DFT results

formula & symmetry & case & method & remark & result & lab value \\
\hline
silicon(IV) oxide (SiO$_2$) & No. 5 & - & PBE & - & conduction-band effective mass 0.58 m₀ & SiO2 (amorphous): electron mass 0.5 m_e (film, tunnelling effective mass, thermally grown thin oxide, Fowler-Nordheim tunnelling) \\
spinel ferrous chromite & - & +2% (001) biaxial strain & PBE & - & maximum site-projected spin moment 3.421 μ_B & - \\
hafnium(IV) silicate (HfSiO$_4$) & No. 109 & - & HSE06@PBE & - & calculated smallest direct gap 5.289 eV & - \\
TiTaW & Imma & -3.6% uniaxial strain along [001] & SevenNet-l3i5 (machine-learned potential) & - & total energy per atom referenced to zero strain 9.689 meV atom⁻¹; σ (uniaxial, tension positive) -5.145 GPa & - \\
Al$_2$Mo & No. 164 & - & SevenNet-l3i5 (machine-learned potential) & - & V/N 15 Å3/atom & - \\
Cl$_2$INa & No. 166 & - & PBEsol & without LO-TO splitting & maximum zone-center phonon frequency (no LO-TO splitting) 257 cm⁻¹ & - \\
Hf2S3Se & P3m1 & - & HSEsol & - & calculated bandgap energy 1.3 eV & - \\
As$_2$Au$_2$S$_3$Se$_2$Te & No. 8 & - & PBE+rVV10L & - & calculated bandgap energy 0.0 eV & - \\